We ran DFT-PBEsol on H solute at a Σ17 [001](410) symmetric tilt GB in fcc Cu (1 solute atom per 0.79 nm²) (remark: only its sign in r2SCAN was checked against measurements) and found that its Rice-Wang embrittlement energy per solute atom, signed negative for embrittlers and positive for cohesion enhancers, solute not redistributed after cleavage is -0.35 eV.
When dissociation of adsorbed Si3H8 into SiH3SiHSiH3* and H* on Si-terminated C54 TiSi2(111) is calculated with r²SCAN+rVV10//rev-vdW-DF2 (remark: not checked against measurements), the ΔE_rxn (species adsorbed separately) is -0.34 eV.
We ran r²SCAN+rVV10 on a substrate-free HfO2 film 8 cation layers thick, cut parallel to the (100) plane of the tetragonal P42/nmc crystal (3.6 × 3.6 × 5.2 Å cell setting, bare surfaces, lateral lattice parameters relaxed, areas from the unrelaxed slab) (remark: not checked against measurements; the film left that phase as it relaxed, and what it became depends on the search) and found that its ECN of cation layer 1 from each surface, averaged over the two sides is 5.9, its ECN of cation layer 2 from each surface, averaged over the two sides is 6.7, its ECN of cation layer 3 from each surface, averaged over the two sides is 6.6 and its ECN of cation layer 4 from each surface, averaged over the two sides is 6.6.
When the cleavage of the Si–N bond of the silicon nitride cluster model Si(NH2)3-N(SiH3)2 by NH3 in aqueous solution (3 additional explicit water molecules, 1 M etchant, associative mechanism) is calculated with ωB97M-V/SMD//B3LYP-D4 (remark: this method missed its lab check), the electronic energy of the pre-reaction complex with respect to the separated reactants is -40.6 kJ mol⁻¹, the electronic energy change from the isolated reactants to the first TS (silicon–oxygen bond formation and hydrogen transfer) is 38.2 kJ mol⁻¹, the electronic energy of INT1 (adduct) relative to the isolated reactants is -65.0 kJ mol⁻¹, the ΔEel(TS2, Si–N formation) vs. separated reactants is -6.7 kJ mol⁻¹, the electronic energy of the adduct intermediate IM2 with respect to the separated reactants is -20.5 kJ mol⁻¹ and the electronic energy of TS3 (Si–N bond cleavage and H transfer) relative to separated reactants is 33.3 kJ mol⁻¹.
We ran DFT-HSE06 on Sc on Si's site in alpha-quartz SiO2 (P3221) (in its lowest form at each charge) (remark: the supercell may bias an open shell's anisotropy; not checked against measurements) and found that its Fermi level above EV at which the stable charge state changes between 0 and -1, for a hydrostatic volume change of -1.5% is 1.430 eV, its Fermi level above EV at which the stable charge state changes between 0 and -1, for a hydrostatic volume change of +1.5% is 1.422 eV, its Fermi level above EV at which the stable charge state changes between 0 and -1, with -2% biaxial strain in the (001) plane is 1.432 eV, its Fermi level above EV at which the stable charge state changes between 0 and -1, with +2% biaxial strain in the (001) plane is 1.412 eV, its Fermi level above EV at which the stable charge state changes between 0 and -1, for the lowest-energy defect orientation at -1% strain under uniaxial stress along [100] is 1.430 eV and its Fermi level above EV at which the stable charge state changes between 0 and -1, for the lowest-energy defect orientation at +1% strain under uniaxial stress along [100] is 1.414 eV.
We ran r²SCAN+rVV10 on Hf(OMe)4 adsorbed on amorphous Al2O3 with 7.2 OH per nm² (coverage 0.90 per nm², intact) (remark: partly dissociated, with a bond stretched by over 18%; one small patch, and a learned potential made the glass; the surface is metastable, as it has a lower form; a bond of the surface opens) and found that its substrate deformation energy E_def,sub is 4.25 eV, its E_def(adsorbate) is 3.70 eV, its adsorbate-slab interaction energy, excluding deformation energies is -10.91 eV and its nonlocal correlation contribution to the adsorption energy (dispersion) is -0.77 eV.
We ran HSE06 on r²SCAN geometries on a PKA on the As sublattice of gallium(III) arsenide (F-43m) (PKA coordinated by 4 Ga, 144-atom supercell, 0 K, recoil about 3° off [110] and 33° from the direction to a bonded neighbor, impact parameter 0.2 Å with the As atom 4.0 Å ahead, single trajectory, PKA energy 27.1 eV) (remark: not checked against measurements) and found that its highest potential energy of any trajectory frame, referenced to the ideal crystal is 20.67 eV.
We ran DFT-r2SCAN on polar orthorhombic (Pca21) ZrO2 ((001) film at -3% biaxial strain, single domain, axis 1 the long one and 3 along the polarization as counted from fluorite) (remark: not checked against measurements; functionals disagree widely) and found that its d33,f along the film normal is -0.84 pm/V.
When the reaction AlClI2* → AlClI* + I* on Al-terminated Al3Ti(110) is calculated with harmonic transition-state theory on rev-vdW-DF2 (remark: this method missed its lab check on barriers), the 200 °C forward rate constant, log10(k/s⁻¹) is 11.9, the 300 °C forward rate constant, log10(k/s⁻¹) is 12.0, the 400 °C forward rate constant, log10(k/s⁻¹) is 12.1, the log₁₀(k_−1/s⁻¹), reverse step, per site with θ = 1 for each reacting adsorbate, T = 300 °C is 11.9 and the reactive sticking coefficient at 300 °C (log10) is 0.0.
When a vacancy of W beside O on Se's site in free-standing monolayer 2H-WSe2 is calculated with dielectric-dependent range-separated hybrid r²SCAN, the highest thermodynamically stable charge state is 1 e and the smallest stable q (signed) is -2 e.
When a cobalt substitutional on boron (Co_{B}) in cubic boron monoarsenide (defect charge -1, spin moment 3 μB, concentration 1·10²⁰ cm⁻³, RTA solution at T = 300 K, neglecting scattering by free electrons and holes) is calculated with HSE06 (partly with r²SCAN force constants) + T-matrix and Boltzmann transport (remark: the same calculation in r2SCAN missed its lab check on dopants that give free carriers; leaves out scattering by the defect's spin or reorientation; from a small supercell, whose images affect the defect strongly), the vibrational frequency below which modes carry 50% of the phonon heat flux is 3.0 THz and the cutoff phonon mean free path for 50% accumulation of κ_lat is 230 nm.
When the reaction Si-O + H2O → Si-OH + H-O of one molecule with one Si-O bond in amorphous CaMgSi2O6 network (one reaction site chosen for a low transition state: 1.61 Å bond, attacked Si 4-fold coordinated by O, leaving O linked to 1 Si and 3 Ca, making angles of 94°, 105° and 136° with the bond) is calculated with r²SCAN+rVV10 (remark: barely checked against measurements; a learned potential made the glass; other bonds change too; probably about 0.2 eV too low, to judge by coupled cluster on molecules; the search is unsure in glasses with a metal; the highest of 2 saddles; includes the molecule's move from another atom, where it may react more easily; the attacked bond doesn't fully break), the E_act with respect to the molecule's most favorable state next to the bond is 0.99 eV.
We ran r²SCAN ΔSCF on r²SCAN+rVV10 geometries on a C atom (in CH3; bonded to 3 H, and to 3 Ru of the surface) of reacted ZnMe2 (split into CH3Zn (on Ru) and CH3 (on Ru)) on clean Ru(0001) surface (surface coverage 0.99 nm⁻²) (remark: not checked against measurements; other products may be lower) and found that its core-level C 1s binding-energy shift (relative to C bonded to 3 H and Zn in gaseous ZnMe2, after adding the adsorbate-free surface's work function) is -0.43 eV, its initial-state part of the C 1s shift (relative to C bonded to 3 H and Zn in gaseous ZnMe2, after adding the adsorbate-free surface's work function) is 2.71 eV and its final-state (screening) part of the C 1s shift (relative to C bonded to 3 H and Zn in gaseous ZnMe2, after adding the adsorbate-free surface's work function) is -3.14 eV.
We ran HSE06 on r²SCAN geometries on an O atom (bonded to 1 In and 2 Ga; 2.77 Å from the defect) at an O vacancy (charge 0; the missing O was bonded to 2 In and 1 Ga; nearest metals Ga at 1.6 Å, In at 1.8 Å, In at 2.4 Å, Ga at 3.3 Å and Zn at 3.4 Å) in amorphous InGaZnO4 quenched at 3 K/ps (remark: such values missed their lab check; a learned potential made the glass) and found that its ¹⁷O C_Q is 5.08 MHz.
When adsorbed Al(C2H5)F on Al/Rh-terminated RhAl(110) is calculated with rev-vdW-DF2 (remark: this method missed its lab check), the formation energy relative to Al(s), CH4(g), HF(g) and H2(g) is -1.76 eV.
When the reaction C7H5O2* + H* → C6H6 + CO2* at a full inhibitor layer of benzoic acid (bound by PhCOOH + NH2* → C7H5O2* + NH3; 4.3 per nm²) on amorphous Si3N4 with 4.3 NH2 and 4.3 NH per 100 Å² of surface (1.16 nm² supercell) is calculated with transition-state theory on r²SCAN+rVV10 (remark: this method missed its lab check on layers' densities and losses; its edge-sharing tetrahedra may be unusually reactive; one patch of a glass that a learned potential made; the slab has a lower form; with estimated vibrations), the forward log10 A (A in s⁻¹, 250 °C) is 13.8 and the log10 k_fwd (k_fwd in s⁻¹) at 250 °C is -22.9.
When an O atom (neighbours Ga at 1.84 Å (which has 4 O), Ga at 1.92 Å (4 O), In at 2.09 Å (5 O); 2.4 Å from the defect) at an O vacancy (charge +2; the missing O was bonded to 2 In and 1 Ga; nearest metals In at 2.2 Å, In at 2.2 Å, Ga at 2.3 Å, Ga at 3.5 Å and Ga at 3.5 Å) in a-In-Ga-O (cation ratio In:Ga = 1:1) is calculated with HSE06 on r²SCAN geometries (remark: such values missed their lab check; a learned potential made the glass), the ¹⁷O C_Q is 6.56 MHz and the asymmetry ηQ of the quadrupole coupling tensor is 0.35.
When one Cr atom on free-standing pristine monolayer 1T-PtSe2 is calculated with r²SCAN+rVV10 (remark: this method missed its lab check), the binding energy at the most stable site, relative to the free atom (positive = bound) is 2.48 eV and the ΔE at the most stable site vs. bulk Cr is 1.27 eV.
When a ruthenium substitutional on titanium (Ru_{Ti}) in tetragonal lead titanium oxide is calculated with DD-RSH-CAM (remark: less sure for a partly filled d or f shell), the (+/0) defect level above the top of the valence band is 1.24 eV, the donor ionization energy (+/0) is 2.64 eV, the acceptor ionization energy (0/-) is 2.20 eV, the (0/-) defect level below the bottom of the conduction band is 1.68 eV, the (-/2-) defect level above the top of the valence band is 2.52 eV and the (-/2-) defect level below the bottom of the conduction band is 1.36 eV.
When substitutional N at the O site in a-InGaZnO with In:Ga:Zn = 1:2:1 (on a host O site, original nearest neighbours Ga (1.82 Å), Ga (1.90 Å) and In (2.20 Å)) is calculated with DFT-r2SCAN (remark: a learned potential made the glass; not checked against measurements, and a related check on crystals missed; a single hole may be bound too weakly; one site in one model), the U_eff is 0.13 eV.
We ran DFT-r2SCAN on cadmium-doped wurtzite ZnO (25% of cation sites) ((0001) layer biaxially strained by +1%, one Zn36Cd12O48 quasirandom cell, no configurational averaging) (remark: not checked against measurements) and found that its c-axis longitudinal speed of sound under open-circuit conditions is 5.62 km s⁻¹.
When the reaction MoCl5 → MoCl4* + Cl* at a full inhibitor layer of dichlorodimethylsilane (bound by SiMe2Cl2 → SiC2H6* + 2 Cl*; 2.0 per nm²) on clean W(110) surface (1.48 nm² supercell) is calculated with r²SCAN+rVV10 (remark: not checked against measurements; the inhibitors move aside, over an unknown barrier), the ΔE_rxn (separated reactants → adsorbed products) is -4.16 eV.
We ran HISS on the O-site F dopant in a-In2O3 (O site with original O–In bond lengths of 2.09, 2.14, 2.21 and 2.27 Å, EF at the CBM, referenced to ½F2 and ½O2) (remark: a learned potential made the glass; not checked against measurements; one site in one model) and found that its formation energy of the defect in the +1 charge state is -1.22 eV.
When CH3N(CH2)CHCN(CH3)CH3(ads) on Co(0001) is calculated with rev-vdW-DF2, the shortest C-Co distance (adsorbate C, surface Co) is 1.94 Å, the shortest N-Co distance (adsorbate N, surface Co) is 1.98 Å, the maximum C-N bond length within the adsorbate is 1.48 Å and the r(C–C) within the adsorbate is 1.42 Å.